DFT results

Formula  Space group  Theory  Density of states effective mass for electrons [m0]  Conduction band effective density of states Nc at room temperature [cm^-3]  gap to the next-higher conduction band [eV]  Hole effective mass [m0]  DOS effective mass m*_DOS (holes) [m0]  Valence band effective density of states Nv at room temperature [cm^-3]
CaP3  C2/m  r2SCAN meta-GGA  0.44  7.2e+18  0.52  0.51  0.92  2.2e+19